Simulation summary

When Bi2Al2Ti8KN3 (P4/mmm) is calculated with r²SCAN, the density is 5.41 g/cm³, the energy above competing phases is 84 meV/atom, the cohesive energy is 4.98 eV/atom and the states at Fermi level is 0.48 per eV per atom.